HSE run on intermetallic PdAuBi6 [R-3], (11-20) facet, thickness t = 3.5 Å (remark: doubtful) finished: average DOS within approximately ±0.2 eV of the Fermi level = 0.471 states/eV per atom
r2SCAN-L run on Co2WSi2 [I4/mmm], (100) surface, 7.0 Å film finished: average DOS within approximately ±0.2 eV of the Fermi level = 0.807 states/eV per atom